We ran ωB97X-D3(BJ) on the reactant complex of the gas-phase reaction Mo(MeCp)(CO)2(NO) + Si(OH)(NH2)3 → Mo(OSi(NH2)3)(CO)2(NO) + MeCpH (singlet; second reactant: a molecular model of a silanol on nitride; surface modeled: silicon nitride; MeCpH: 1-methylcyclopentadiene) and found that its Mo–C distance (bond broken in the reaction) is 2.34 angstrom, its Mayer bond order of the Mo–C bond broken in the reaction is 1.84, its H–O distance (bond broken in the reaction) is 0.97 angstrom, its Mayer bond order of the H–O bond broken in the reaction is 0.90, its Mo–O separation for the bond created by the reaction is 3.73 angstrom and its molybdenum-oxygen bond order from Mayer analysis for the bond that the reaction forms is 0.00.
We ran r²SCAN+rVV10 on the reaction HBr(g) → Br(surface) + 1/2 H2(g) on initially bare NiAl(110), after adsorbing 4.3 Br per nm² (0.92 nm² cell) (remark: this method missed its lab check) and found that its average reaction energy from zero to this coverage is -1.43 eV.
We ran rev-vdW-DF2 on the band of the Si-Se stretch of SeH bonded to Si (mixed with the motion of the slab's own bonds; one mode per cell) at the reacting site after the step H2Se(g) → SeH* + H* (at the two atoms of one dimer (bare Si and bare Si)) on Si (001) (2×1 phase, Cl-capped elsewhere) (supercell cross-section 2.4 nm²) (remark: not checked against measurements; the product may have lower forms) and found that its IR intensity per cell with the field normal to the surface is 4.7 km/mol.
We ran harmonic transition-state theory on r²SCAN+rVV10//rev-vdW-DF2 on the reaction SiCl2N(C(CH3)(NCH3))(CH3)* → Me-amd* + SiCl2* on Ni/Si-terminated NiSi(010) (axes b < a < c) (Me-amd: N,N'-dimethylacetamidinate) (remark: the same calculation in rev-vdW-DF2 missed its lab check on barriers) and found that its log10 of the rate constant of the forward reaction in s⁻¹ at 200 °C is 8.0, its log10 of the rate constant of the forward reaction in s⁻¹ at 300 °C is 9.0, its log10 of the rate constant of the forward reaction in s⁻¹ at 400 °C is 9.6 and its lg(k_rev/s⁻¹) at 300 °C, site-normalised, unit coverages is 1.3.
We ran r²SCAN+rVV10//rev-vdW-DF2 on the loss of one H atom from adsorbed CH₂CNC to the Ru(101̄5) surface, leaving CHCNC* and H* (remark: not checked against measurements) and found that its reaction energy relative to isolated adsorbed species, without coadsorbate interactions is -0.17 eV.
We ran ωB97M-V//ωB97X-D3(BJ) on the gas-phase dissociative electron attachment e⁻ + 1-C6H12 → nPr⁻ + allyl (parent molecule: 1-hexene, allyl: allyl radical) (remark: not checked against measurements) and found that its thermodynamic threshold energy at 0 K is 3.19 eV.
When a free-standing 2.9 nm thick (110) film of Mo (Im-3m) (13 atomic layers, with 7.1 H atoms/nm² adsorbed in an ordered layer on the top face, 300 K, current along [1-1-1]) is calculated with RPBE on rescaled r²SCAN geometries (remark: not checked against measurements), the G_ball/W (ΔEF = -0.2 eV) is 39.4 G₀/nm, the G_ball/W (ΔEF = -0.1 eV) is 41.2 G₀/nm, the G_ball/W (ΔEF = +0.1 eV) is 45.1 G₀/nm and the G_ball/W (ΔEF = +0.2 eV) is 48.8 G₀/nm.
We ran transition-state theory on ωB97M-V//r²SCAN+rVV10 on tetrakis(dimethylamido)hafnium adsorbed on a full inhibitor layer of butanethiol (bound by BuSH → C4H9S* + H*; 0.7 per nm²) on dehydrated a-SiO₂ (1.4 free OH nm⁻², strained and exposed Si) (simulation cell cross-section 1.45 nm²) (remark: not checked against measurements; one patch of a glass that a learned potential made; the slab has a lower form; with estimated vibrations) and found that its Ea(molecular desorption, 250 °C) in the Arrhenius rate law is 2.12 eV, its log10 of the rate constant for non-dissociative desorption in s⁻¹ at 150 °C is -0.9, its log10 of the rate constant for non-dissociative desorption in s⁻¹ at 250 °C is 4.0 and its log10 of the rate constant for non-dissociative desorption in s⁻¹ at 350 °C is 7.3.
When the reaction EtOH → OEt* + H* (by O-H scission; EtOH = ethanol) on bare W(110) (1.13 nm² cell) is calculated with RPBE//r²SCAN+rVV10 (remark: r2SCAN+rVV10 missed its lab check on barriers), the activation barrier relative to the adsorbed state is 0.46 eV and the TS energy relative to separated reactants is 0.21 eV.
We ran RPBE//rev-vdW-DF2 on the reaction CH3CHCH* → CH2CHCH* + H* on Al-terminated RuAl(100) and found that its activation barrier relative to the adsorbed reactant is 1.69 eV.
We ran ωB97M-V//ωB97X-D3(BJ) on gaseous Mn(OH)2⁻ (anion of: dihydroxomanganese) and found that its spin multiplicity of the ground state is 5.
We ran r²SCAN+rVV10 on a t-ZrO₂ (110) slab in vacuum (P42/nmc, 6 cation layers) (indexed in a 3.6 × 3.6 × 5.2 Å basis, double-sided H₂O adsorption, 3 per side per 26 Å² cell) (remark: not checked against measurements; some molecules are loosely bound and turn easily; sensitive to the arrangement of H; the k-mesh can miss a band edge) and found that its ionisation energy (mean of both faces) is 6.03 eV, its average electron affinity (EA) of the top and bottom surfaces is 1.42 eV and its calculated band gap (counting any surface states) is 4.61 eV.
We ran HSE06 + Boltzmann transport with a constant mean free path on KCu₄S₃ (potassium copper sulfide) (#123) (r2SCAN-optimized geometry) (remark: the same calculation in r2SCAN missed its lab check; so anisotropic that a polycrystal's value can lie far from the mean) and found that its Hall carrier density at 295 K from the absolute value of the average Hall coefficient is 0.655 ×10²² cm⁻³ and its μ_Hall/ℓ (T = 295 K, MFP ℓ in nm) is 3.15 cm²/Vs.
When the aqueous equilibrium [RuF(OH)3(H2O)2] + HF ⇌ [RuF2(OH)2(H2O)2] + H2O is calculated with ωB97M-V/C-PCM//B3LYP-D4 with no outer waters (remark: not checked against measurements, and ωB97M-V/SMD's mean absolute error on binding constants is 8.1 log units), the decadic logarithm of Keq at 25 °C is 3.6.
We ran r2SCAN on a Zn atom (with a share of the trapped electrons; neighbours O at 1.98, 2.05 and 2.07 Å; nearest metal In at 2.57 Å; 2.03 Å from the defect) at an O vacancy (charge 0; the missing O was bonded to 3 In and 1 Zn; nearest metals In at 1.7 Å, Zn at 2.0 Å, In at 2.5 Å, In at 2.9 Å and In at 2.9 Å) in low-density a-InGaZnO₄ (ρ = 5.53 g/cm³) (remark: not checked against measurements; a learned potential made the glass; with the core hole its sign may differ) and found that its initial-state zinc 1s core-electron binding energy minus its mean value in the film without defects is 0.80 eV and its ΔEB(Zn 1s, initial state) with respect to the same site in the defect-free cell is 0.27 eV.
We ran HSE06+rVV10 on r²SCAN+rVV10 geometries on single Sb atom on free-standing monolayer 1H-MoS₂ with a V_MoS3 vacancy complex (one Mo and three neighbouring S, cut from the upper face) (remark: not checked against measurements; leaving the opening costs more) and found that its top-to-bottom penetration barrier (Eb) from the as-landed adsorbed state is 1.19 eV and its energy barrier for penetration through the sheet from below, measured from the landing site is 1.07 eV.
When an isolated pair of neutral C and Zr atoms (lowest electronic state found, classical scattering by the repulsive part of the potential, by centre-of-mass energy) is calculated with scalar-relativistic ωB97M-V (remark: not checked against measurements), the momentum-transfer cross section at 100 eV is 2.46 Å², the momentum-transfer cross section at 300 eV is 1.45 Å², the momentum-transfer cross section at 1000 eV is 0.669 Å² and the momentum-transfer cross section at 3000 eV is 0.290 Å².
We ran ωB97M-V/SMD//B3LYP-D4 with 12 explicit outer waters on the aqueous deprotonation reaction [Cu(C₂H₈N₂)(H₂O)]⁺ → [Cu(C₂H₈N₂)(OH)] + H⁺ (ligand, in any protonation state: ethylenediamine) (remark: this method missed its lab check; the method's mean absolute error on like measurements is 1.6 log units) and found that its acid ionization constant (pK_a) at 25 °C is 8.4 and its standard reaction Gibbs energy at 25 °C is 47.8 kJ/mol.
We ran r²SCAN-D4//PBE0-D3(BJ) on the gas-phase reaction SiMe3(NC4H8) + NH3 → SiMe3(NH2) + pyrrolidine (NC4H8: pyrrolidino) (remark: not checked against measurements) and found that its reaction enthalpy at 298 K is 6.8 kJ/mol.
When XeF2 adsorbed on bare θ-TaN(0001), ending in Ta (coverage 1.12 per nm², reacted: split into Xe (on Ta) and 2 × F (on Ta), 2 Xe-F bonds opened) is calculated with rev-vdW-DF2 (remark: the surface is metastable, as it has a lower form), the shortest F-Ta bond length between adsorbate and surface is 2.20 angstrom.
We ran r²SCAN+rVV10 on the reaction C3H9OSi* + H2O → C3H10OSi + OH* at a full inhibitor layer of (diethylamino)trimethylsilane (bound by SiMe3(NEt2) + H* → SiC3H9* + C4H11N; 2.5 per nm²) on a-HfO₂ with an OH site density of 6.7 sites/nm² (simulation cell cross-section 1.19 nm²) (remark: one patch of a glass that a learned potential made) and found that its O–Hf bond length of the newly formed bond in the product is 2.00 angstrom.
When decomposition of adsorbed Al(CH₃)₂Cl₂ to adsorbed Al(CH₃)Cl₂ and adsorbed CH₃ on Al/Sc-terminated Al₃Sc(111) is calculated with rev-vdW-DF2 (remark: this method missed its lab check; a lower path, on which other bonds change too, may exist; only an estimate, as no saddle converged), the activation barrier relative to the adsorbed reactant is 0.85 eV.
We ran r²SCAN-D4//ωB97X-D3(BJ) on the gas-phase dissociative electron attachment e⁻ + 4-FC6H4NH2 → C6H6N (SMILES Nc1cc[c]cc1) + F⁻ (parent molecule: 4-fluoroaniline) (remark: not checked against measurements) and found that its thermodynamic threshold energy at 0 K is 2.01 eV.
We ran RPBE//r²SCAN+rVV10 on the reaction SiHCl3(g) → SiHCl2* + Cl* (dissociative adsorption; the two halves go to the two atoms of one dimer) at whichever two nearby dimer atoms give the lowest path (bare Ge and bare Ge) on bare Si(001)-2×1 slab with Ge substituted for all Si in the three topmost layers (periodic surface cell, 2.36 nm²) (remark: r2SCAN+rVV10 missed its lab check on barriers) and found that its Ea from the adsorbed state is 0.60 eV, its transition state energy with respect to the isolated reactants is 0.78 eV, its barrier for the reverse reaction is 1.36 eV and its maximum uphill energy along the reaction pathway, from any state to any later one is 0.78 eV.